## CdAlON [#26]
r²SCAN results
remark: without scattering by electrons
lattice thermal conductivity along a at 300 K by the Boltzmann equation in r2SCAN: 29.10 W/(m K)
lattice thermal conductivity along b at 300 K by the Boltzmann equation in r2SCAN: 11.94 W/(m K)
lattice thermal conductivity along c at 300 K by the Boltzmann equation in r2SCAN: 16.97 W/(m K)
mean lattice thermal conductivity with one isotope of each element at 300 K by the Boltzmann equation in r2SCAN: 20.15 W/(m K)
lattice thermal conductivity in its best direction at 300 K by the Boltzmann equation in r2SCAN: 29.10 W/(m K)

## NiAs-type scandium monotelluride, gap: HSE06
Meep, on r²SCAN results
mask's difference in best focus between two pitches: 5.8 nm
contrast of the mask's dense lines: 94.8 %

## V3N2 [P31m]
r²SCAN results
magnetic moment: 0.04 μB per atom

## CaLaFeSnO6 [#7]
Boltzmann equation in r²SCAN+U results
remark: without scattering by spins
ratio of the best direction's lattice thermal conductivity to the worst's at 300 K by the Boltzmann equation in r2SCAN+U: 1.15
lattice thermal conductivity in r2SCAN+U at 300 K in the worst direction: 3.50 W/(m K)
mean lattice thermal conductivity at 300 K by the Boltzmann equation in r2SCAN+U: 3.81 W/(m K)

## Sc5Ge4 [Cmce]
r²SCAN results
bulk modulus: 88 GPa

## Zn5Te4S [I-4]
r²SCAN+rVV10 results
density: 5.53 g/cm³
energy above competing phases: 22 meV/atom
cohesive energy: 2.75 eV/atom

## TbNiGa(210) slab [#62], no spin
r²SCAN results
work function: 3.47 eV

## Mg5Te4S [I-4m2]
DD-RSH-CAM with spin-orbit coupling results
calculated excess of the least direct gap over the band gap by DD-RSH-CAM: 0.00 eV

## Zr8C3O2 [C2/m]
r²SCAN results
bulk modulus: 170 GPa

## Na6OTe2 [#225]
r²SCAN results
electronic permittivity by r2SCAN: 4.77

## Ba3NiO4 [#161]
r²SCAN results
volume: 18.5 Å³ per atom

## Y3AlO6 [Cmc21]
Boltzmann equation in r²SCAN results
share of the lattice thermal conductivity that is tunnelling between modes at 300 K by the Boltzmann equation in r2SCAN: 8.48 %
ratio of the best direction's lattice thermal conductivity to the worst's at 300 K by the Boltzmann equation in r2SCAN: 1.63
lattice thermal conductivity in its worst direction at 300 K by the Boltzmann equation in r2SCAN: 4.02 W/(m K)
mean width of the phonons, as a share of their frequency, at 300 K by the Boltzmann equation in r2SCAN: 1.81 %
mean lattice thermal conductivity at 300 K by the Boltzmann equation in r2SCAN: 5.30 W/(m K)
mean lattice thermal conductivity in r2SCAN at 300 K in grains of 20 nm: 2.36 W/(m K)

## MnNiAl2 [P4/mmm], wavelength: 633, thickness: 10
r²SCAN, for the best-conducting or the mean polarisation results
remark: above a zero of ε1 at 2.09 eV that is too damped to count
energy of the lowest plasmon for the best-conducting or the mean polarisation: 18.40 eV

## β-gallium(III) selenide [#9]
Boltzmann equation in r²SCAN results
share of the lattice thermal conductivity that is tunnelling between modes at 300 K by the Boltzmann equation in r2SCAN: 2.00 %
ratio of the lattice thermal conductivity in r2SCAN at 300 K in the best direction to that in the worst: 1.45
lattice thermal conductivity in r2SCAN at 300 K in the worst direction: 4.42 W/(m K)
mean width of the phonons, as a share of their frequency, in r2SCAN at 300 K: 1.0 %
mean lattice thermal conductivity at 300 K by the Boltzmann equation in r2SCAN: 5.26 W/(m K)
experiment: Ga2Se3 (sphalerite, F-43m): thermal conductivity = 0.51 W/(m K) (300 K, lattice part)

## DySbO4 [#2]
Boltzmann equation in r²SCAN results
share of the lattice thermal conductivity that is tunnelling between modes at 300 K by the Boltzmann equation in r2SCAN: 6.84 %
ratio of the best direction's lattice thermal conductivity to the worst's at 300 K by the Boltzmann equation in r2SCAN: 1.53
lattice thermal conductivity in its worst direction at 300 K by the Boltzmann equation in r2SCAN: 3.95 W/(m K)
mean width of the phonons, as a share of their frequency, at 300 K by the Boltzmann equation in r2SCAN: 1.48 %
mean lattice thermal conductivity in r2SCAN at 300 K: 5.28 W/(m K)

## Fe7PtN2 [#123]
r²SCAN results
formation energy: -0.14 eV per atom

## ZrSnO4 [Cmmm]
phonons at Γ and the response to a field (r²SCAN) results
static permittivity, as AMSET was given it: 18.4
polar phonon's effective energy: 77 meV

## Cd2Zn2TeSe3 [#5]
r²SCANh, of the electrons alone, at long wavelengths results
birefringence: 0.024
refractive index: 2.538

## cubic perovskite lanthanum aluminate
a photodiode's simulation (drift-diffusion, with HSE06's gap and AMSET on r²SCAN's bands) results
bandwidth-efficiency product: 0.00 GHz
quantum efficiency at 266 nm: 0.00 %

## Cd2Ge2AsP3 [#5]
r²SCAN results
volume: 23.1 Å³ per atom

## GaAlSb2 [#160]
perturbation theory (r²SCAN) results
electronic permittivity, as AMSET was given it: 12.5

## α-thorium silicate
r²SCAN results
lattice thermal conductivity along a at 300 K by the Boltzmann equation in r2SCAN: 14.17 W/(m K)
lattice thermal conductivity along b at 300 K by the Boltzmann equation in r2SCAN: 14.17 W/(m K)
lattice thermal conductivity along c at 300 K by the Boltzmann equation in r2SCAN: 17.77 W/(m K)
free path beyond which half of the heat is carried at 300 K by the Boltzmann equation in r2SCAN: 92.7 nm
mean lattice thermal conductivity with one isotope of each element at 300 K by the Boltzmann equation in r2SCAN: 15.41 W/(m K)
share of the heat-carrying phonons' scattering that is by four-phonon collisions at 300 K by the Boltzmann equation in r2SCAN: 4.1 %

## Zn5SeS4(100) slab [#119]
r²SCAN+rVV10 results
surface energy: 0.65 J/m²

## Tl2Ti2O5 [#12]
HSE06 results
calculated least direct gap: 3.26 eV
density: 6.57 g/cm³
energy above competing phases: 38 meV/atom